Computed values

## baddeleyite-type HfO$_2$, Ba$_{\mathrm{Hf}}$–V$_{\mathrm{O}}$ center, O site type: 3 × Hf at mean 2.08 Å, spin polarization 0 μB at q = +2 and 1 μB at q = +1
hybrid DFT (HSE06) results
remark: one charge is never the lowest (negative U); one vibration describes it poorly; the host also self-traps holes; such barriers missed their lab check, and real ones can be far lower
classical hole-capture energy barrier from the crossing of the configuration-coordinate curves, initial charge +1: 0.46 eV

## wurtzite CdS (P63mc), Rh on Cd's site
r2SCAN+rVV10 with HSE06 band edges results
remark: a charge may not be stable
highest stable charge state: 2 e

## reaction Ni(Me-amd)* → Ni(CH3NC(CH3)NCH2)* + H* on Ni/Si-terminated NiSi(010) (axes b < a < c), Me-amd: N,N'-dimethylacetamidinate
optB88-vdW//rev-vdW-DF2 results
remark: the same calculation in rev-vdW-DF2 missed its lab check
barrier height from the adsorbed reactant to the transition state: 1.24 eV

## one Cr adatom at the triangular-microfaceted B step of the Ir(111) surface
RPBE results
remark: the same calculation in r2SCAN+rVV10 missed its lab check on barriers
energy barrier for adatom hops across the upper terrace: 0.175 eV
barrier to adatom hopping along the ascending step edge, on the lower terrace side: 0.335 eV
E$_{hop}$ for descent over the step (from the upper edge): 0.323 eV
ESB for a descending hop (descent transition state relative to terrace transition state): 0.176 eV
interlayer diffusion barrier by the exchange (push-out) mechanism, from the upper step edge: 0.744 eV
Ehrlich–Schwoebel barrier for exchange (step-descent saddle energy minus terrace saddle energy): 0.596 eV